Hf4SbAs (space group No. 63)
functional: GGA-PBEsol
formation energy: -0.60 eV/atom

YSc5Rh3Pd3 (space group Imm2)
functional: HSE06 hybrid DFT
formation energy: -1.10 eV/atom

La4RuAu3 (space group No. 25)
functional: HSE06 hybrid DFT
formation energy: -0.71 eV/atom

Mg2LaAs2 (space group P-3m1)
functional: HSE06 hybrid DFT
remark: doubtful: it includes the strain energy of another functional's geometry
formation energy: -1.10 eV/atom